Task: estimate the r2SCAN result for an O atom (of a hydroxyl; neighbours Ga at 1.94 Å (which has 5 O), In at 2.22 Å (6 O), In at 2.53 Å (6 O); H at 0.999 Å; 1.0 Å from the defect) at interstitial H (charge -1; as a hydroxyl; nearest metals In at 2.5 Å, Ga at 2.6 Å, In at 2.8 Å, In at 2.8 Å and Zn at 2.9 Å) in low-density a-InGaZnO4 (ρ = 5.53 g/cm³) (remark: not checked against measurements; a learned potential made the glass; it may ionize in a larger cell; metals trap two of the electrons, and in HSE06 such forms are almost never as stable as charge +1; without the cell's charged background, about 0.2 eV higher per unit of positive charge; with the core hole its sign may differ).
Answer: initial-state O 1s core-level binding energy shift relative to the O average in the defect-free film 1.07 eV and O 1s BE shift (initial state only, same atom, defective minus pristine) 1.37 eV